Calculated properties

PBEsol+DMFT gives ordered CaMnSn<sub>0.75</sub>Ge<sub>0.25</sub> (I4mm) (remark: not the ground state) a largest lasting moment of a d shell in the paramagnet of 3.362 μB and a largest instantaneous moment of a d shell of 3.533 μB.
optB86b-vdW predicts that Cu<sub>2</sub>SiSe<sub>3</sub> (Imm2) has a density of states within about 0.2 eV of the Fermi level of 0.113 states/eV per atom.
r2SCAN gives intermetallic YLaRu<sub>2</sub>Sn<sub>2</sub> (P4mm) (on the lattice of CaLaRu2Sn2) a mean distance to the nearest neighbour of 2.822 Å and a mean distance from the Y site to its 10 nearest neighbours of 3.192 Å.
r2SCAN predicts that ordered Cd<sub>0.6</sub>Hg<sub>0.4</sub>Te (R3m) has a density of 6.466 g/cm³, a mean distance to the nearest neighbour of 2.840 Å, a lattice constant a of 4.643 Å, a lattice constant c of 56.79 Å and a mean distance from the Hg site to its 4 nearest neighbours of 2.845 Å.